Computed values

Calculations on the Nb-Fe-Ga compound Nb2Fe3Ga (space group No. 194) with r²SCAN yield an energy of formation of -0.19 eV per atom.

With PBEsol, with the gap widened to HSE06's, we obtain for orthorhombic InS (space group Pnnm) an electronic permittivity with the gap widened to HSE06's of 8.5 and a static permittivity with the gap widened to HSE06's of 16.0.